Simulation summary

compound  space group  case  method  result
HfTaMo2  P4/mmm, #123  -  WC  formation energy -0.08 eV per atom
InGa3P4  P3m1, #156  biaxial ε∥ = -3.6%, (10-10) plane  PBEsol  theoretical band gap 0.38 eV
CaGeBr4  C2/m, #12  in the unit cell of CaGeCl4  rVV10  theoretical smallest direct gap 2.459 eV
CsKTe  P4/nmm, #129  -  PBEsol  formation energy -1.02 eV per atom